r2SCAN on HSE06 geometries run on wurtzite GaN in P63mc, Sr on Ga's site, charge +1, spin 1, about Cs symmetry, nucleus: Ga with 4 N at 1.91 to 1.99 Å, 1.99 Å from the atom with the most spin, mean of 2 alike finished: e²qQ/h for ⁶⁹Ga = 23.2 MHz, spin-up minus spin-down electron count in the atom's Voronoi cell = -0.006 electrons
r2SCAN on HSE06 geometries run on beta-Ga₂O₃ in No. 12, Li-F pair (Li_Ga–F_O), charge 0, spin 1/2, on the Ga site with 4 O at a mean 1.84 Å and the O site with 3 Ga at a mean 1.91 Å, about C1 symmetry, nucleus: Ga with 4 O at 1.82 to 1.86 Å, 3.31 Å from the atom with the most spin finished: e²qQ/h for ⁶⁹Ga = 16.3 MHz, spin-up minus spin-down electron count in the atom's Voronoi cell = -0.002 electrons